First-principles data

LiYS₂ (space group I4₁/amd), -1.6% biaxial strain in the (001) plane
functional: r²SCAN
ε(0): 26

Cd2Mg3ZnTe6 (space group P1)
functional: r²SCAN
ε(0): 9

vacancy-ordered double perovskite Rb₂SnCl₆, +2% uniaxial strain along [001], other dimensions held
functional: r²SCAN
ε(0): 7

orthorhombic BaSi₂, +1% uniaxial strain along [001]
functional: GGA-PBEsol
remark: doubtful
ε(0): 20

MgPdO₃ (space group P6₃22)
functional: GGA-PBEsol
ε(0): 12

orthorhombic perovskite LaScO₃
functional: r²SCAN
ε(0): 30
experiment: static permittivity 30 (298 K)

ilmenite-type ZnGeO3 (space group R-3), +3% biaxial strain in the (11-20) plane
functional: GGA-PBEsol
remark: doubtful: a label or description may not fit the structure that was computed
ε(0): 14

Ba2CdB2O6 (space group C2/m), +3% uniaxial strain along [010], other dimensions held
functional: GGA-PBEsol
ε(0): 15

RbAgSc₂S₄ (space group P6̄m2)
functional: GGA-PBEsol
ε(0): 21

Sr₂OI₂ (space group Ibam), +2% biaxial strain in the (100) plane
functional: r²SCAN
ε(0): 10

CsRbBi₂S₄ (space group C2)
functional: GGA-PBEsol
ε(0): 14

CaTlO6I (space group P312)
functional: r²SCAN
ε(0): 12

Zn₃In₂Se₆ (space group R3)
functional: r²SCAN
ε(0): 10

BeLiVO₄ (space group I4̄)
functional: r²SCAN
ε(0): 7

Zn2SnSiP4 (space group I-4)
functional: GGA-PBEsol
ε(0): 14

Rb₂MgSnSe₄ (space group I4̄)
functional: r²SCAN
ε(0): 9